Formula & System & Theory & Remark & Elastic stopping cross section at 798 eV [eV Å²] & Elastic stopping cross section at 2393 eV [eV Å²] & Elastic stopping cross section at 7977 eV [eV Å²] & Elastic stopping cross section at 23930 eV [eV Å²] \\
\hline
isolated neutral C–Kr diatomic system & lab energies for Kr on stationary C, classical scattering off the repulsive wall of the lowest electronic state found & scalar-relativistic r²SCAN & not checked against measurements & 451 & 749 & 1110 & 1400 \\